Q: What does GFN1-xTB (tight binding) give for ruthenium oxide (RuO2) (P4_2/mnm) ((001) in-plane biaxial strain of -1%)?
A: The E(ε) − E(0) is 1.414 meV atom⁻¹ and the direction-averaged in-plane stress σip (positive for tension) is -3.056 GPa.

Task: estimate the GLLB-SC result for Hg2Mg4S3Se3 (P3m1).
Answer: directionally averaged hole effective mass (harmonic mean) 0.461 m_e

Q: What does DFT (PBEsol) give for rubidium zinc iodide (RbZn2I5) (C2)?
A: The calculated Eg is 2.98 eV.

Task: estimate the DFT-LDA result for palladium nickel germanide (Pd5NiGe4) (Pm) (uniaxially strained by -1.5% along [100]).
Answer: density of states within about 0.2 eV of the Fermi energy 0.201 states/eV per atom

Q: What does rev-vdW-DF2 give for carbon disulphide (CS2) (Cmce) (1 GPa)?
A: The mean atomic volume is 22.6 Å³/atom.

Q: What does HSE06 hybrid DFT give for TiMo15 intermetallic (Pm-3m)?
A: The longitudinal sound velocity vl (polycrystalline) is 6.725 km s⁻¹, the S-wave velocity of the polycrystalline material is 3.614 km s⁻¹ and the θD from elastic constants is 483.1 K.

Q: What does PET-OMAD-S (machine-learned potential) give for MgZrPd2 intermetallic (P6_3/mmc)?
A: The Hill-averaged shear modulus GH is 39.12 GPa, the Hill Young's modulus EH is 106.3 GPa, the elastic stiffness coefficient c11 is 177.8 GPa, the elastic stiffness coefficient c12 is 89.73 GPa, the elastic stiffness coefficient c13 is 94.00 GPa and the elastic stiffness coefficient c33 is 218.8 GPa.

Task: estimate the rev-vdW-DF2 result for oxygen (O) (P4_2/mnm) (remark: doubtful: the cell is unstable against strain in DFT).
Answer: elastic stiffness coefficient c11 2.70 GPa, elastic stiffness coefficient c12 7.44 GPa, elastic stiffness coefficient c13 4.05 GPa, elastic stiffness coefficient c33 6.84 GPa and elastic stiffness coefficient c44 -63.01 GPa

Q: What does WC give for Na2Nb2Se3O (P3m1)?
A: The calculated Eg is 0.51 eV.

Task: estimate the HSE06+D3 result for C6H3F3 (C2/c) (remark: doubtful).
Answer: directionally averaged hole effective mass (harmonic mean) 5.809 m_e

Task: estimate the r2SCAN meta-GGA result for ferrous sulfide (FeS) (P-6m2) (6 GPa) (remark: not the ground state).
Answer: net magnetization 1.87 μB per atom

Task: estimate the LAK result for tin silicide (SnSi5) (P3m1) (remark: doubtful: it includes the strain energy of another functional's geometry).
Answer: ΔHf 0.16 eV/atom

Task: estimate the TASK result for iron(II) pyrophosphate (Fe2P2O7) (C2/m) (under uniaxial strain of +1% in the [010] direction, other dimensions fixed).
Answer: highest spin moment of any atom 3.762 μB

Q: What does DFT (PBEsol) give for vanadium palladium telluride (VPd5Te) (P4/mmm)?
A: The density of states within about 0.4 eV of the Fermi energy is 0.895 states/eV per atom and the highest spin moment of any atom is 1.560 μB.

Task: estimate the r2SCAN+SOC result for hafnium germanide (Hf2Ge) (I4/mcm) (under uniaxial strain of +1.5% in the [001] direction, other dimensions fixed) (remark: doubtful).
Answer: density of states within about 0.2 eV of the Fermi energy 0.365 states/eV per atom

Task: estimate the DFT (PBEsol) result for MnCr3Te4 (P-42m).
Answer: mean atomic volume 25.3 Å³/atom